First-principles data

Compound, System, Method, Remark, Result
V_O in amorphous In-Sb-O (In:Sb = 5:1 at. ratio), averaged over sites, HSE06 + transition-state theory with r2SCAN prefactors, a learned potential made the glass; not checked against measurements, "log10(rate/s⁻¹) at T = 100 °C, vacancy migration by the lowest-barrier single hop, charge +2 5.6; log10(rate/s⁻¹) at T = 250 °C, vacancy migration by the lowest-barrier single hop, charge +2 7.7; log10(rate/s⁻¹) at T = 400 °C, vacancy migration by the lowest-barrier single hop, charge +2 8.9"
"Cl_i defect in amorphous In-Zn oxide, cation ratio In:Zn = 1:1", averaged over sites, HISS + transition-state theory with r2SCAN prefactors, a learned potential made the glass; not checked against measurements; a lower hop is often missed; one hop doesn't show how mobile it is, "log10 of the Cl hopping rate in s⁻¹ over the lowest barrier, charge state -1, at 100 °C -5.0; log10 of the Cl hopping rate in s⁻¹ over the lowest barrier, charge state -1, at 250 °C 0.1; log10 of the Cl hopping rate in s⁻¹ over the lowest barrier, charge state -1, at 400 °C 2.9"
an interstitial N2 molecule in amorphous In-Zn oxide (In:Zn = 5:1), mean over sites beside voids, HSE06 (relaxed in HSE06) + transition-state theory with r2SCAN prefactors, a learned potential made the glass; not checked against measurements; a lower hop is often missed; one hop doesn't show how mobile it is, lg of the lowest-barrier N2 hop rate in s⁻¹ at 100 °C and charge 0 -11.6; lg of the lowest-barrier N2 hop rate in s⁻¹ at 250 °C and charge 0 -4.7; lg of the lowest-barrier N2 hop rate in s⁻¹ at 400 °C and charge 0 -0.9
chlorine interstitial defect in amorphous In-Ga-Zn oxide of metal composition In:Ga:Zn = 3:1:1, averaged over sites, DD-PBE0 + transition-state theory with r2SCAN prefactors, a learned potential made the glass; not checked against measurements; a lower hop is often missed; one hop doesn't show how mobile it is, "log10 of the Cl hopping rate in s⁻¹ over the lowest barrier, charge state -1, at 100 °C -0.9; log10 of the Cl hopping rate in s⁻¹ over the lowest barrier, charge state -1, at 250 °C 3.0; log10 of the Cl hopping rate in s⁻¹ over the lowest barrier, charge state -1, at 400 °C 5.2"
fluorine interstitial defect in amorphous In-Ga-Zn oxide of metal composition In:Ga:Zn = 1:2:1, averaged over sites, HSE06 + transition-state theory with r2SCAN prefactors, a learned potential made the glass; not checked against measurements; a lower hop is often missed; one hop doesn't show how mobile it is, "log10 of the F hopping rate in s⁻¹ over the lowest barrier, charge state -1, at 100 °C 0.3; log10 of the F hopping rate in s⁻¹ over the lowest barrier, charge state -1, at 250 °C 3.9; log10 of the F hopping rate in s⁻¹ over the lowest barrier, charge state -1, at 400 °C 5.9"
V_O–2H complex in low-density a-InGaZnO4 (4.75 g/cm³), averaged over sites, r2SCAN + transition-state theory, a learned potential made the glass; not checked against measurements, "order of magnitude (log10) of the per-second rate of the lowest-barrier H hop among the metals at 100 °C, charge state 0 3.0; order of magnitude (log10) of the per-second rate of the lowest-barrier H hop among the metals at 250 °C, charge state 0 6.0; order of magnitude (log10) of the per-second rate of the lowest-barrier H hop among the metals at 400 °C, charge state 0 7.6"
an interstitial N2 molecule in amorphous In-Ga oxide (In:Ga = 1:2), mean over sites beside voids, r2SCAN + transition-state theory, a learned potential made the glass; not checked against measurements; a lower hop is often missed; one hop doesn't show how mobile it is, lg of the lowest-barrier N2 hop rate in s⁻¹ at 100 °C and charge 0 -9.8; lg of the lowest-barrier N2 hop rate in s⁻¹ at 250 °C and charge 0 -3.3; lg of the lowest-barrier N2 hop rate in s⁻¹ at 400 °C and charge 0 0.3
one H atom captured in an O vacancy in a-InGaZnO_x (In:Ga:Zn = 3:1:2), averaged over sites, HSE06 + transition-state theory with r2SCAN prefactors, a learned potential made the glass; not checked against measurements; in r2SCAN it would probably ionise first at some sites, "log10 of the rate in Hz at 250 °C for the lowest-barrier hop that takes H off a metal and into a hydroxyl, charge +1 1.7"
V_O in amorphous Ga-Sn-O (Ga:Sn = 1:1 at. ratio), averaged over sites, DD-PBE0 + transition-state theory with r2SCAN prefactors, a learned potential made the glass; not checked against measurements, "log10(rate/s⁻¹) at T = 100 °C, vacancy migration by the lowest-barrier single hop, charge +2 2.7; log10(rate/s⁻¹) at T = 250 °C, vacancy migration by the lowest-barrier single hop, charge +2 5.6; log10(rate/s⁻¹) at T = 400 °C, vacancy migration by the lowest-barrier single hop, charge +2 7.2"
interstitial H in amorphous In-Ta oxide (In:Ta = 5:1), mean over sites, HSE06 + transition-state theory with r2SCAN prefactors, a learned potential made the glass; not checked against measurements; in r2SCAN it would probably ionise first at most sites, "order of magnitude (log10) of the per-second rate of the lowest-barrier H hop among the metals at 100 °C, charge state -1 0.1; order of magnitude (log10) of the per-second rate of the lowest-barrier H hop among the metals at 250 °C, charge state -1 3.9; order of magnitude (log10) of the per-second rate of the lowest-barrier H hop among the metals at 400 °C, charge state -1 6.0"
"H_i defect in amorphous In-Si oxide, cation ratio In:Si = 5:1", averaged over sites, DD-PBE0 + transition-state theory with r2SCAN prefactors, a learned potential made the glass; not checked against measurements; in r2SCAN it would probably ionise first at some sites, "order of magnitude (log10) of the per-second rate of the lowest-barrier H hop among the metals at 100 °C, charge state -1 2.5; order of magnitude (log10) of the per-second rate of the lowest-barrier H hop among the metals at 250 °C, charge state -1 5.5; order of magnitude (log10) of the per-second rate of the lowest-barrier H hop among the metals at 400 °C, charge state -1 7.1"
interstitial H in amorphous In-La oxide (In:La = 5:1), mean over sites, HSE06 (relaxed in HSE06) + transition-state theory with r2SCAN prefactors, a learned potential made the glass; not checked against measurements, "order of magnitude (log10) of the per-second rate of the lowest-barrier H hop among the metals at 100 °C, charge state -1 5.3; order of magnitude (log10) of the per-second rate of the lowest-barrier H hop among the metals at 250 °C, charge state -1 7.5; order of magnitude (log10) of the per-second rate of the lowest-barrier H hop among the metals at 400 °C, charge state -1 8.7"
substitutional H on an O site in amorphous indium titanium oxide (In/Ti = 5/1), averaged over sites, r2SCAN + transition-state theory, a learned potential made the glass; not checked against measurements; in r2SCAN it would probably ionise first at some sites, "order of magnitude (log10) of the per-second rate of the lowest-barrier H hop among the metals at 100 °C, charge state +1 -5.9; order of magnitude (log10) of the per-second rate of the lowest-barrier H hop among the metals at 250 °C, charge state +1 -0.5; order of magnitude (log10) of the per-second rate of the lowest-barrier H hop among the metals at 400 °C, charge state +1 2.6"
interstitial molecular N2 in amorphous In-Ga-Zn-O with In:Ga:Zn of 4:1:1, mean across sites adjacent to voids, HSE06 (relaxed in HSE06) + transition-state theory with r2SCAN prefactors, a learned potential made the glass; not checked against measurements; a lower hop is often missed; one hop doesn't show how mobile it is, lg of the lowest-barrier N2 hop rate in s⁻¹ at 100 °C and charge 0 -13.5; lg of the lowest-barrier N2 hop rate in s⁻¹ at 250 °C and charge 0 -6.1; lg of the lowest-barrier N2 hop rate in s⁻¹ at 400 °C and charge 0 -1.9
interstitial O in amorphous In-Ga-Zn oxide (In:Ga:Zn = 5:1:6), mean over sites, HISS + transition-state theory with r2SCAN prefactors, a learned potential made the glass; not checked against measurements; it may sooner change its charge at some sites; a lower hop is often missed, "log10 ν for the lowest-barrier move of the extra oxide ion, ν in s⁻¹, q = -2, at 100 °C 1.8; log10 ν for the lowest-barrier move of the extra oxide ion, ν in s⁻¹, q = -2, at 250 °C 4.9; log10 ν for the lowest-barrier move of the extra oxide ion, ν in s⁻¹, q = -2, at 400 °C 6.7"
chlorine interstitial defect in amorphous In-Ga-Zn oxide of metal composition In:Ga:Zn = 10:1:1, averaged over sites, HISS + transition-state theory with r2SCAN prefactors, a learned potential made the glass; not checked against measurements; a lower hop is often missed; one hop doesn't show how mobile it is, "log10 of the Cl hopping rate in s⁻¹ over the lowest barrier, charge state -1, at 100 °C -12.8; log10 of the Cl hopping rate in s⁻¹ over the lowest barrier, charge state -1, at 250 °C -5.3; log10 of the Cl hopping rate in s⁻¹ over the lowest barrier, charge state -1, at 400 °C -1.1"
O vacancy occupied by two H in amorphous Ga-Zn oxide with Ga:Zn = 1:5, averaged over sites, DD-PBE0 + transition-state theory with r2SCAN prefactors, a learned potential made the glass; not checked against measurements, "order of magnitude (log10) of the per-second rate of the lowest-barrier H hop among the metals at 100 °C, charge state 0 2.9; order of magnitude (log10) of the per-second rate of the lowest-barrier H hop among the metals at 250 °C, charge state 0 5.9; order of magnitude (log10) of the per-second rate of the lowest-barrier H hop among the metals at 400 °C, charge state 0 7.5"
an O vacancy in amorphous In-Zn oxide (In:Zn = 2:1), mean over sites, HISS + transition-state theory with r2SCAN prefactors, a learned potential made the glass; not checked against measurements, "log10(rate/s⁻¹) at T = 100 °C, vacancy migration by the lowest-barrier single hop, charge +2 2.3; log10(rate/s⁻¹) at T = 250 °C, vacancy migration by the lowest-barrier single hop, charge +2 5.4"
substitutional H on an O site in amorphous indium tungsten oxide (In/W = 5/1), averaged over sites, r2SCAN + transition-state theory, a learned potential made the glass; not checked against measurements; in r2SCAN it would probably ionise first at some sites, "order of magnitude (log10) of the per-second rate of the lowest-barrier H hop among the metals at 100 °C, charge state +1 -3.0; order of magnitude (log10) of the per-second rate of the lowest-barrier H hop among the metals at 250 °C, charge state +1 1.8; order of magnitude (log10) of the per-second rate of the lowest-barrier H hop among the metals at 400 °C, charge state +1 4.4"
"F_i defect in amorphous In-Zn oxide, cation ratio In:Zn = 1:2", averaged over sites, HSE06 (relaxed in HSE06) + transition-state theory with r2SCAN prefactors, a learned potential made the glass; not checked against measurements; a lower hop is often missed; one hop doesn't show how mobile it is, "log10 of the F hopping rate in s⁻¹ over the lowest barrier, charge state -1, at 100 °C -0.2; log10 of the F hopping rate in s⁻¹ over the lowest barrier, charge state -1, at 250 °C 3.6; log10 of the F hopping rate in s⁻¹ over the lowest barrier, charge state -1, at 400 °C 5.6"
hydrogen interstitial defect in amorphous Al-Sn-Zn oxide of metal composition Al:Sn:Zn = 1:2:4, averaged over sites, DD-PBE0 + transition-state theory with r2SCAN prefactors, a learned potential made the glass; not checked against measurements, "lg(k/s⁻¹) of the lowest-barrier H⁺ hop to a different O at 100 °C, charge state +1 5.4; lg(k/s⁻¹) of the lowest-barrier H⁺ hop to a different O at 250 °C, charge state +1 7.5; lg(k/s⁻¹) of the lowest-barrier H⁺ hop to a different O at 400 °C, charge state +1 8.7"
"F_i defect in amorphous Ga-Zn oxide, cation ratio Ga:Zn = 2:1", averaged over sites, HISS + transition-state theory with r2SCAN prefactors, "a learned potential made the glass; not checked against measurements; a lower hop is often missed; one hop doesn't show how mobile it is; leaves out hops that are too fast for the theory, which lowers the mean", "log10 of the F hopping rate in s⁻¹ over the lowest barrier, charge state -1, at 100 °C 1.7; log10 of the F hopping rate in s⁻¹ over the lowest barrier, charge state -1, at 250 °C 4.8; log10 of the F hopping rate in s⁻¹ over the lowest barrier, charge state -1, at 400 °C 6.5"
"H_i defect in amorphous In-Hf oxide, cation ratio In:Hf = 5:1", averaged over sites, HSE06 (relaxed in HSE06) + transition-state theory with r2SCAN prefactors, a learned potential made the glass; not checked against measurements, "lg(k/s⁻¹) of the lowest-barrier H⁺ hop to a different O at 100 °C, charge state +1 4.6; lg(k/s⁻¹) of the lowest-barrier H⁺ hop to a different O at 250 °C, charge state +1 7.0; lg(k/s⁻¹) of the lowest-barrier H⁺ hop to a different O at 400 °C, charge state +1 8.3"
hydrogen interstitial defect in amorphous In-Ga-Zn oxide of metal composition In:Ga:Zn = 2:1:1, averaged over sites, HISS + transition-state theory with r2SCAN prefactors, a learned potential made the glass; not checked against measurements; in r2SCAN it would probably ionise first at some sites, "order of magnitude (log10) of the per-second rate of the lowest-barrier H hop among the metals at 100 °C, charge state -1 1.6"